MgWO4 [Cmcm]; r2SCAN meta-GGA (remark: without LO-TO splitting); highest-frequency Γ mode without LO–TO splitting 994 cm^-1; vs measured: MgWO4 (wolframite, P2/c): highest zone-centre phonon 916.8 cm⁻¹ (298 K, highest Raman-active mode, Ag; infrared modes not listed, Raman spectroscopy)
Pd3Cu5 [Cmmm], +0.8% uniaxial strain along [001]; MEAM (force field) (remark: without LO-TO splitting); highest-frequency Γ mode without LO–TO splitting 206 cm^-1
BaPt2Cu4 [I4/mmm]; MACE-MPA-0 (machine-learned potential) (remark: without LO-TO splitting); highest-frequency Γ mode without LO–TO splitting 198 cm^-1
LaLuV2O8 [I-4m2]; DFT (PBEsol) (remark: without LO-TO splitting); highest-frequency Γ mode without LO–TO splitting 899 cm^-1